Formula	Space group	System	Method	Remark	Result
C1 Ge3 Si4	P3m1	-	MS1	-	near-Fermi-level density of states (DOS, window half-width ≈ 0.2 eV) 0.077 states/eV per atom
Bi2 Eu2 O1 Yb2	I4/mmm	-	DFT (PBEsol)	doubtful: the average over energy may be far from the value at the Fermi level itself, and can even change the other way	near-Fermi-level density of states (DOS, window half-width ≈ 0.2 eV) 1.105 states/eV per atom
S1 Ti2 Zr1	Cmcm	-	BEEF-vdW	-	near-Fermi-level density of states (DOS, window half-width ≈ 0.2 eV) 0.722 states/eV per atom
potarite (PdHg)	P4/mmm	+4.5% shear strain between [100] and [001]	DFT (r2SCAN)	-	near-Fermi-level density of states (DOS, window half-width ≈ 0.2 eV) 0.259 states/eV per atom; avg. Fermi velocity vF 10.24 10⁵ m/s; energy difference ΔE with respect to the unstrained lattice 6.816 meV atom⁻¹; τ_shear 2.535 GPa
Ag1 Ga1 Zr1	P6₃/mmc	in the ZrCuGa lattice	OFR2	-	near-Fermi-level density of states (DOS, window half-width ≈ 0.2 eV) 0.724 states/eV per atom
Co1 Ga5 U1	P4/mmm	(001) in-plane biaxial strain of +1.5%	hybrid DFT (HSE06)	-	near-Fermi-level density of states (DOS, window half-width ≈ 0.2 eV) 0.340 states/eV per atom; energy difference ΔE with respect to the unstrained lattice 4.893 meV atom⁻¹; mean in-plane normal stress in the tension-positive convention 3.061 GPa
dicobalt silicide	P6₃/mmc	-	WC	-	near-Fermi-level density of states (DOS, window half-width ≈ 0.2 eV) 0.837 states/eV per atom
Mn2Ag	I4/mmm	-	DFT (r2SCAN)	not the ground state; doubtful	near-Fermi-level density of states (DOS, window half-width ≈ 0.2 eV) 0.838 states/eV per atom; avg. Fermi velocity vF 3.666 10⁵ m/s
Fe1 Ni1 Pd2	P4/mmm	+2% biaxial strain in (001), no Poisson relaxation	HSE03	-	near-Fermi-level density of states (DOS, window half-width ≈ 0.2 eV) 0.542 states/eV per atom; spin polarisation near the Fermi level -58.20 %; largest on-site spin moment 3.702 μB
Pd5CuSn4	P4/mmm	-	DFT (r2SCAN)	-	near-Fermi-level density of states (DOS, window half-width ≈ 0.2 eV) 0.403 states/eV per atom
Mn4 Nb5 Ru1	P4/mmm	-	OFR2	doubtful: the average over energy may be far from the value at the Fermi level itself, and can even change the other way	near-Fermi-level density of states (DOS, window half-width ≈ 0.2 eV) 0.458 states/eV per atom
MgAu2Ga	P63/mmc	+1% biaxial strain in the (11-20) plane	WC	-	near-Fermi-level density of states (DOS, window half-width ≈ 0.2 eV) 0.218 states/eV per atom; energy difference ΔE with respect to the unstrained lattice 1.592 meV atom⁻¹; mean in-plane normal stress in the tension-positive convention 1.493 GPa